Simulation summary

LiPd2Sb in Fm-3m, (110) surface, 9.0 Å film; r²SCAN (remark: doubtful: it includes the strain energy of another functional's geometry); specific surface energy: 0.77 J m-2
tetragonal Na2BrCl (110) surface in P4/mmm, t_film = 8.7 Å; PBE+D3(BJ) (remark: doubtful: it includes the strain energy of another functional's geometry); specific surface energy: 0.27 J m-2
epsilon-FeSi in P213, (001) surface, 15.6 Å film; r²SCAN (remark: doubtful); specific surface energy: 2.72 J m-2
cinnabar-type HgTe (10-10) surface, t_film = 13.7 Å; GGA-PBE; specific surface energy: 0.14 J m-2
orthorhombic CdSb (001) surface in Pbca, t_film = 13.1 Å; PBE+D3(BJ) (remark: doubtful: it includes the strain energy of another functional's geometry); specific surface energy: 0.45 J m-2
tetragonal BaSrTiSnO6 (100) surface in I-4, t_film = 8.5 Å; GGA-PBEsol; specific surface energy: 1.14 J m-2
monoclinic RuRh (001) surface in C2/m, t_film = 16.5 Å; r²SCAN; specific surface energy: 2.74 J m-2
hexagonal ReFe3 (10-10) surface in P63/mmc, t_film = 8.7 Å; PET-OMat-S (machine-learned potential); specific surface energy: 3.07 J m-2
cubic LiBeIrCu (110) surface in F-43m, t_film = 7.8 Å; GGA-PBEsol; specific surface energy: 1.49 J m-2
trigonal CdZnO2 (11-20) surface in P3m1, t_film = 8.4 Å; GGA-PBEsol; specific surface energy: 0.75 J m-2
tetragonal LiMgN (101) surface in P42/mmc, t_film = 11.5 Å; r2SCAN+rVV10 (remark: doubtful: it includes the strain energy of another functional's geometry); specific surface energy: 0.96 J m-2
monoclinic BiSbSeTe2 (010) surface in Cm, t_film = 4.2 Å; WC (remark: doubtful: it includes the strain energy of another functional's geometry); specific surface energy: 0.34 J m-2
orthorhombic TiB (001) surface in Pnma, t_film = 4.5 Å; GGA-PBE (remark: doubtful: it includes the strain energy of another functional's geometry); specific surface energy: 3.02 J m-2
tetragonal NbAs (100) surface in I41md, t_film = 3.4 Å; GGA-PBEsol; specific surface energy: 2.01 J m-2
Pb3CdS4 in R-3m, (11-20) surface, 8.2 Å film; PET-OMat-S (machine-learned potential); specific surface energy: 0.19 J m-2
gamma′-Cu3Al (100) surface, t_film = 8.3 Å; r²SCAN; specific surface energy: 1.50 J m-2
cubic VCoSi (110) surface in F-43m, t_film = 3.8 Å; r²SCAN; specific surface energy: 2.80 J m-2
stishovite (SiO2) in P42/mnm, (100) surface, 6.3 Å film; GGA-PBEsol; specific surface energy: 1.29 J m-2 [experiment: SiO2 (phase not stated): mean surface energy = 0.287 J/m² (surface free energy in vacuo)]
monoclinic HfZrO4 (010) surface in P21/m, t_film = 3.6 Å; GGA-PBE; specific surface energy: 0.80 J m-2
CrTaO4 in Cmmm, (010) surface, 9.8 Å film; GGA-PBEsol; specific surface energy: 0.69 J m-2
Ta2W in P4/mmm, (110) surface, 9.2 Å film; GGA-PBE; specific surface energy: 2.63 J m-2
trigonal TiMoN2 (10-10) surface in P-3m1, t_film = 7.4 Å; revPBE (remark: doubtful: it includes the strain energy of another functional's geometry); specific surface energy: 1.95 J m-2
monoclinic Ti3Sn2Sb2 (001) surface in C2/m, t_film = 16.1 Å; GGA-PBEsol; specific surface energy: 1.04 J m-2
trigonal GaAlN2 (11-20) surface in P3m1, t_film = 7.9 Å; r2SCAN+D3(BJ) (remark: doubtful: it includes the strain energy of another functional's geometry); specific surface energy: 2.45 J m-2
HfTiO4 in P21, (100) surface, 9.7 Å film; GGA-PBEsol; specific surface energy: 1.44 J m-2
dhcp Al (10-10) surface, t_film = 9.9 Å; MACE-MPA-0 (machine-learned potential); specific surface energy: 0.80 J m-2 [experiment: Al (Fm-3m): mean surface energy = 0.98 J/m² (solid-vapor surface)]
tetragonal Co2B (101) surface in I4/mcm, t_film = 4.8 Å; GGA-PBE (remark: doubtful: it includes the strain energy of another functional's geometry); specific surface energy: 2.90 J m-2
monoclinic AlBNP (010) surface in Cm, t_film = 7.7 Å; LDA (remark: doubtful: it includes the strain energy of another functional's geometry); specific surface energy: 1.01 J m-2
tetragonal IrCoNiSi6 (100) surface in I4mm, t_film = 3.8 Å; GGA-PBE (remark: doubtful: it includes the strain energy of another functional's geometry); specific surface energy: 1.47 J m-2
corundum-type In2O3 (0001) surface, t_film = 4.8 Å; GGA-PBEsol; specific surface energy: 1.25 J m-2
InAl2Sb3 in Imm2, (100) surface, 8.9 Å film; r2SCAN+D3(BJ) (remark: doubtful: it includes the strain energy of another functional's geometry); specific surface energy: 0.68 J m-2
trigonal V2C (10-10) surface in P-3m1, t_film = 5.0 Å; GGA-PBE (remark: doubtful: it includes the strain energy of another functional's geometry); specific surface energy: 3.43 J m-2